DFT results

amorphous mixed oxide of indium, gallium and zinc in the atomic proportions 1:2:1, Zn atom (neighbours O at 1.92, 1.95 and 2.02 Å; H at 1.80 and 1.89 Å; nearest metal Ga at 3.11 Å; 1.79 Å from the defect) at an O vacancy holding two H (charge 0; as two H on metals; the missing O was bonded to 1 In, 1 Ga and 1 Zn; nearest metals Zn at 1.8 Å, Ga at 2.1 Å, In at 2.6 Å, Ga at 3.1 Å and Ga at 3.2 Å) by LAK on r2SCAN geometries (remark: such values missed their lab check; a learned potential made the glass) => ⁶⁷Zn quadrupole coupling constant (C_Q) 10.9 MHz, quadrupole asymmetry parameter η 0.43